First-principles data

H-terminated Si(111) (one H per surface Si atom), band of the bend of SiH bonded to three Si (8 modes per cell) at the reacting site before the step Si-H* + MoO2Cl2 → Si-MoO2Cl* + HCl, supercell cross-section 1.2 nm²
functional: DFT (PBEsol)
remark: not checked against measurements; rough, from few k-points
IR band intensity per simulation cell (sum over both field directions parallel to the surface): 2500 km/mol

amorphous SiO2 with 4.1 OH per nm², band of the bend of OH bonded to Si (mixed with the Si-O stretch of OH bonded to Si; motion of the slab's own bonds; the 3rd highest in wavenumber of 3 such; one mode per cell) at the reacting site before the step O-H* + O-SiMe2(NMe2)* → (O)2SiMe2* + HNMe2 (earlier: SiMe2(NMe2)2 binds at O-H and loses NMe2 as HNMe2), 1.5 nm² cell
functional: rev-vdW-DF2
remark: not checked against measurements; one small patch, and a learned potential made the glass
integrated IR absorption intensity per cell, polarised along the surface normal: 0.4 km/mol